Within r²SCAN+D3(BJ)-ATM+SOC, the (100) stannite CuZn2InS4 surface (I-42m, tetragonal) (thickness t = 10.8 Å) is found to have an ionization potential of 5.23 eV.

Within DFT-LDA, Sc_Ir in B2 IrAl (site fraction 1/16) is found to have a density of states within about 0.4 eV of the Fermi level of 0.428 states/eV per atom.

The (110) face of Mg-Ga compound MgGa5 (C2/m, monoclinic) (thickness t = 3.7 Å) was studied in DFT (PBEsol), where its work function equals 4.37 eV.

Pu4S3OF4 (I-42m) was studied in SevenNet-l3i5 (machine-learned potential), where its formation energy equals -2.65 eV per atom.

the (11-20) AlNbCN surface (P3m1, trigonal) (thickness t = 8.1 Å) was studied in hybrid DFT (HSE06), where its density of states within about 0.2 eV of the Fermi level equals 0.148 states/eV per atom.

SiGe5C4 (Cm, monoclinic) was studied in DFT (PBEsol), where its density of states within about 0.4 eV of the Fermi level equals 0.093 states/eV per atom and its energy of mixing from Ge3C2 and Si3C2 in the Imm2 structure equals -21.97 meV/atom.

Within hybrid DFT (HSE06), the (100) Pb2OF2 surface (P42/nmc, tetragonal) (thickness t = 16.3 Å) is found to have an electron affinity of 2.86 eV.

Hf3Te2 (I4/mmm) was studied in HISS, where its density of states within about 0.2 eV of the Fermi level equals 0.306 states/eV per atom.